formula, system, functional, remark, precursor-state adsorption energy before reaction (negative = bound) [eV], energy of the separated products relative to the separated reactants [eV], "reaction energy ΔE, separated reactants → adsorbed products (before desorption) [eV]", desorption energy of the gaseous product [eV]
low-cristobalite SiO2(101) with 4.9 single silanol groups per square nanometre, "reaction O-Mn(EtCp)* + H2 → O-MnH* + EtCpH (co-reactant's ligand exchange; following O-H* + Mn(EtCp)2 → O-Mn(EtCp)* + EtCpH; the grafted Mn is bonded to one O and one OH of the surface), 1.63 nm² cell", r2SCAN+rVV10, not checked against measurements, -0.07, 1.29, 0.39, 0.89